## rhombohedral YOF, K-on-Y substitution
HSE results
remark: this charge state isn't settled
distance from the K atom to its nearest neighbour, F (charge +4): 2.38 Å
displacement of the K atom from the lattice site (charge +4): 0.24 Å
distance from the K atom to its nearest neighbour, F (charge +1): 2.34 Å
displacement of the K atom from the lattice site (charge +1): 0.53 Å
distance from the K atom to its nearest neighbour, F (charge 0): 2.36 Å
displacement of the K atom from the lattice site (charge 0): 0.48 Å